Simulation summary

| Crystal | Space group | Theory | Calculated band gap [eV] |
|---|---|---|---|
| SrCoGaO6 | P-31c | GGA-PBEsol | 0.00 |